Computed values

Crystal	Symmetry	Case	Theory	Remark	Result	measured
tetragonal Sc2Au3Cu	P4mm, No. 99	-	optB88-vdW	-	average DOS within approximately ±0.4 eV of the Fermi level 0.362 states/eV per atom	-
wurtzite CdO	P63mc	+4.5% biaxial strain in the (10-10) plane	DFT (LDA)	-	frequency of the lowest Γ-point optical mode (negative values denote imaginary frequencies) 48.60 cm^-1	-
hexagonal cobalt carbodiimide (CoCN2)	P63/mmc, No. 194	-	DFT (LDA)	-	atomic volume 8.3 Å³ per atom	-
tetragonal cadmium silicon phosphide (CdSiP2)	I-42d, No. 122	-	PET-OMat-S (machine-learned potential)	-	lattice thermal conductivity (κxx + κyy + κzz)/3 at 300 K 11.89 W m⁻¹ K⁻¹; basal-plane (⊥ c) lattice thermal conductivity at T = 300 K 12.16 W m⁻¹ K⁻¹; c-axis lattice thermal conductivity at 300 K 11.37 W m⁻¹ K⁻¹; lattice thermal conductivity (κxx + κyy + κzz)/3 at 300 K with one isotope per element 12.24 W m⁻¹ K⁻¹	thermal conductivity = 13.6 W/(m K) (chalcopyrite, single crystal)
Sr2PdCu	R3m	-3% biaxial strain in the (11-20) plane	CHGNet 0.3.0 (machine-learned potential)	-	atomic volume 30.8 Å³ per atom	-
NbRh3	Pm-3m	-3% biaxial strain in the (111) plane, other dimensions held	DFT-r2SCAN	without LO-TO splitting	highest phonon wavenumber at q = 0 (without LO–TO splitting) 272 cm^-1	-
rhombohedral BiSbAs2	R3m, No. 160	+1% strain along [1-100], no Poisson relaxation	optPBE-vdW	doubtful	Fermi velocity averaged over the Fermi surface 4.604 10⁵ m/s	-
CsSbCl6	R-3	+1.2% biaxial strain in the (0001) plane	r²SCAN+D3(BJ)-ATM	-	calculated lowest direct bandgap 2.562 eV	-
cubic Cs2KCuF6	Fm-3m, No. 225	biaxially strained by -2.4% in the (111) plane	r²SCAN+rVV10	-	atomic volume 17.1 Å³ per atom	-
tetragonal FePd2Cu	P4/mmm, No. 123	uniaxially strained by +1.5% along [001]	DFT-PBEsol	without LO-TO splitting	highest phonon wavenumber at q = 0 (without LO–TO splitting) 251 cm^-1	-
trigonal Fe2Co3Ge	P-3m1, No. 164	uniaxially strained by -2% along [0001]	DFT (LDA)	-	average DOS within approximately ±0.2 eV of the Fermi level 0.776 states/eV per atom; spin polarisation in the vicinity of the Fermi level -55.32 %; max. atomic spin moment ms 2.935 μ_B	-
tetragonal SrAu2Si2	I4/mmm, No. 139	keeping the LaAu2Si2 lattice	DFT-HSE06	-	average DOS within approximately ±0.2 eV of the Fermi level 0.250 states/eV per atom	-
Au3Zn	I4/mmm	-	DFT-HSE06	-	calculated Eg 0.00 eV	-
rhombohedral Cs4BeP2	R-3m, No. 166	-	MACE-MPA-0 (machine-learned potential)	without LO-TO splitting	highest phonon wavenumber at q = 0 (without LO–TO splitting) 895 cm^-1	-
orthorhombic Sc4Nb3Se	Cmmm, No. 65	-	DFT-HSE06	-	calculated Eg 0.00 eV	-
tetragonal Ti2PdAu3	P4mm, No. 99	-	DFT-HSE06	without LO-TO splitting	highest phonon wavenumber at q = 0 (without LO–TO splitting) 270 cm^-1	-